crystal	space group	case	method	surface formation energy [J/m2]
perovskite-type CeRh3B (1 1 0) surface	-	-	r2SCAN+rVV10	2.23
Th2Cu2Sn (2 1 1) surface	P4/mbm, no. 127	-	DFT-r2SCAN	1.23
Cs2MnS2 (1 0 0) surface	Ibam, no. 72	-	DFT-r2SCAN	0.21
NbIrMoS7 (2 0 1) surface	C2/m, no. 12	-	r2SCAN+D4	0.27
YHg	Pm-3m	(111) surface	r2SCAN+rVV10	1.32
Ag2HgGeSe4	I-4	(103) surface	r2SCAN+rVV10	0.43
Cd16Be7RhO24 (1 1 0) surface	P1, no. 1	-	DFT-r2SCAN	1.06
Zr2Si	I4/mcm	(321) surface	DFT-r2SCAN	2.23
Sm2Ru5Ga9 (1 1 1) surface	I4/mmm, no. 139	-	DFT-r2SCAN	1.65
fcc RuH (2 1 1) surface	-	-	DFT-r2SCAN	1.85
Ba4ZnO (1 1 0) surface	Cmcm, no. 63	-	DFT-r2SCAN	0.31
Nb2S3 (1 0 -1) surface	P21/m, no. 11	-	r2SCAN+rVV10	0.44
Ba3Sb2O8 (11-23) surface	R-3m, no. 166	-	DFT-r2SCAN	0.61
Ca2Zr3O8 (1 0 0) surface	C2/m, no. 12	-	DFT-r2SCAN	0.80
Mn4Fe3Al2 (2 0 -1) surface	P-1, no. 2	-	DFT-r2SCAN	1.88
TaPd12In3 (1 1 0) surface	Cmmm, no. 65	-	DFT-r2SCAN	1.56
orthorhombic ZnSiN2	Pna21	(110) surface	DFT-r2SCAN	2.08
PdSn (1 0 2) surface	Pnma, no. 62	-	DFT-r2SCAN	1.06
LaGeSbO6	P312	(2-1-12) surface	r2SCAN+rVV10	1.31
Y3GeN2 (10-11) surface	P63/mmc, no. 194	-	DFT-r2SCAN	1.34
Ni2ZnP	Pnma	(210) surface, no spin	DFT-r2SCAN	1.42
La4TeS3	R-3m	(01-18) surface	DFT-r2SCAN	0.60